dissociation of adsorbed HF into adsorbed F and H on Co/Si-terminated CoSi(100); RPBE//rev-vdW-DF2; forward barrier Ea,fwd, referenced to the adsorbed reactant 0.57 eV; TS energy vs. gas-phase reactant 0.54 eV
interstitial H in the near-interface region of the Al2O3/Al0.25Ga0.75N(0001) system, 5.0 Å into the Al0.25Ga0.75N from interface 2, the N face, (000-1), of Al0.25Ga0.75N against Al2O3, bonded to 1 Ga + 1 N at charge +1, bonded to 1 Al + 2 Ga at charge -1; HISS (remark: one site in one model; shallow levels aren't counted); equilibrium trap charge state with the Fermi level at Ev of Al0.25Ga0.75N 1 e; q (EF at Al0.25Ga0.75N CBM) -1 e
CHC adlayer on the Mo/N-terminated β-Mo2N(001) surface, 1.08 nm² cell; rev-vdW-DF2 (remark: the surface itself rearranges; a forced packing, past saturation); WF at 13.0 per nm² 3.84 eV; average Bader charge per adsorbate at a coverage of 13.0 nm⁻² -0.60 e
an O vacancy with added N near the interface of amorphous SiO2 on amorphous InGaZnO4 (model 2), 1.3 Å into the amorphous InGaZnO4 from interface 2; HSE06 (remark: one site in one model; not checked against measurements); energy required to remove the N atom to a free neutral atom at fixed defect charge 0 3.52 eV
one Au atom on free-standing monolayer 1H-MoS2 with one S vacancy in the upper face, at 2% biaxial tension; RPBE on r²SCAN+rVV10 geometries (remark: not checked against measurements); through-sheet diffusion barrier from above, starting at the landing site 5.20 eV; Ea for penetration of the sheet from below, from the landing site 3.51 eV
P at the Σ13 (431)[-111] symmetric tilt grain boundary in bcc Mo, most stable site, one solute atom per 1.01 nm²; r2SCAN; distance between the phosphorus solute and its closest molybdenum neighbor 2.41 Å; Bader charge of the phosphorus solute -1.14 e; V_Voronoi of the P solute 14.6 Å^3
gaseous BH2N(C(CH3)(NCH3))(CH3); PBE0-D3(BJ); molecular dipole 4.02 D; HOMO energy -6.27 eV; calculated HOMO/LUMO gap, ΔE(H-L) 5.92 eV; vibrational energy at 0 K 404.0 kJ/mol; absolute entropy at 298 K and standard pressure 390 J/(mol K)
bare a-InGaZnO4, surface Zn atom (bonded to 3 O, and to Cl of the adsorbate; 1.7 Å below the adsorbate-free surface's top heavy atom) beside intact adsorbed GaCl3, coverage 0.86 per nm²; HSE06 ΔSCF on r²SCAN+rVV10 geometries (remark: its lab check passed, but had no case like this; one small patch, and a learned potential made the glass; partly dissociated, with a bond stretched by over 18%; its calibration, in a metal, may not carry over); Zn 2p3/2 XPS peak position on a binding-energy scale zeroed at the adsorbate-free surface's vacuum level and calibrated with one measured line 1027.70 eV